Simulation summary

PtZn3 (space group Pmm2)
functional: DFT-PBEsol
phonon-limited resistivity at 300 K: 9.0 μΩ cm

TiVW₂ (space group No. 216)
functional: DFT-PBEsol
phonon-limited resistivity at 300 K: 11.4 μΩ cm

V2Al3 (space group P4/m), on the lattice of Ti2Al3
functional: DFT-PBEsol
phonon-limited resistivity at 300 K: 64.1 μΩ cm

TiCu₂Al (space group No. 225)
functional: DFT-r2SCAN
phonon-limited resistivity at 300 K: 15.6 μΩ cm

SrRhNi (space group Imma), on the lattice of CaRhNi
functional: DFT-PBEsol
phonon-limited resistivity at 300 K: 19.4 μΩ cm

MgTiRu₂ (space group No. 123), at the lattice parameters of MgVRu₂
functional: DFT-r2SCAN
phonon-limited resistivity at 300 K: 15.0 μΩ cm

RhPdCu₆ (space group No. 123)
functional: DFT-PBEsol
phonon-limited resistivity at 300 K: 7.3 μΩ cm

VNb2C2 (space group R-3m)
functional: DFT-PBEsol
phonon-limited resistivity at 300 K: 17.3 μΩ cm

BaPd₃Ga₂ (space group No. 191)
functional: DFT-PBEsol
phonon-limited resistivity at 300 K: 17.0 μΩ cm

YMgB4 (space group P6/mmm), 2 + 2 superlattice
functional: DFT-r2SCAN
remark: doubtful
phonon-limited resistivity at 300 K: 26.3 μΩ cm

Mo2Al2C (space group P63/mmc)
functional: DFT-r2SCAN
phonon-limited resistivity at 300 K: 27.2 μΩ cm

Mo₃W (space group No. 223)
functional: DFT-r2SCAN
phonon-limited resistivity at 300 K: 19.5 μΩ cm

CuZnGe (space group No. 216)
functional: DFT-PBEsol
phonon-limited resistivity at 300 K: 7.7 μΩ cm

LaCu₄Zn₂ (space group No. 139)
functional: DFT-r2SCAN
phonon-limited resistivity at 300 K: 19.4 μΩ cm

BaZn2GaGe (space group I-4m2)
functional: DFT-PBEsol
phonon-limited resistivity at 300 K: 28.1 μΩ cm

SrCu₄Ag (space group No. 216)
functional: DFT-PBEsol
phonon-limited resistivity at 300 K: 19.8 μΩ cm

Ti4AsInN2 (space group P-6m2)
functional: DFT-r2SCAN
phonon-limited resistivity at 300 K: 45.0 μΩ cm

Ba₂Ag₃In (space group No. 8)
functional: DFT-PBEsol
phonon-limited resistivity at 300 K: 53.6 μΩ cm

Ta₃ZrVN₅ (space group No. 156), at the lattice parameters of Ta₃NbVN₅
functional: DFT-PBEsol
phonon-limited resistivity at 300 K: 23.9 μΩ cm

IrNiSi₄ (space group No. 166)
functional: DFT-r2SCAN
phonon-limited resistivity at 300 K: 16.1 μΩ cm

ZrHfRu₂ (space group No. 225)
functional: DFT-r2SCAN
phonon-limited resistivity at 300 K: 7.0 μΩ cm

CuAl₇ (space group No. 123)
functional: DFT-r2SCAN
phonon-limited resistivity at 300 K: 4.2 μΩ cm

HfZr3N4 (space group Pm-3m)
functional: DFT-r2SCAN
phonon-limited resistivity at 300 K: 14.7 μΩ cm

Zr₃PdAl₃Si₂ (space group No. 189)
functional: DFT-r2SCAN
phonon-limited resistivity at 300 K: 126.6 μΩ cm

Ba₂ZnAl (space group No. 160)
functional: DFT-PBEsol
phonon-limited resistivity at 300 K: 133.9 μΩ cm

HfWC (space group P31m)
functional: DFT-PBEsol
phonon-limited resistivity at 300 K: 68.2 μΩ cm

NbV₅ (space group No. 65)
functional: DFT-PBEsol
phonon-limited resistivity at 300 K: 33.7 μΩ cm

TiWCu (space group No. 129)
functional: DFT-PBEsol
phonon-limited resistivity at 300 K: 13.1 μΩ cm

BaMgPt₂Al (space group No. 119)
functional: DFT-r2SCAN
phonon-limited resistivity at 300 K: 16.4 μΩ cm

TiCoAl (space group I4mm)
functional: DFT-PBEsol
phonon-limited resistivity at 300 K: 38.9 μΩ cm

Zr₂InC (space group No. 160), at the lattice parameters of Nb₂InC
functional: DFT-PBEsol
phonon-limited resistivity at 300 K: 13.5 μΩ cm

TiNbWAl₉ (space group No. 42)
functional: DFT-PBEsol
remark: doubtful
phonon-limited resistivity at 300 K: 39.0 μΩ cm